Calculated properties

Compound	Symmetry	Method	Remark	E_mix (ref. Zn2Ga3Al3 and Zn2Ga3In3, both Immm) [meV per atom]
Zn2Ga3AlIn2	C2/m	hybrid DFT (HSE06)	doubtful: it includes the strain energy of another functional's geometry	29.82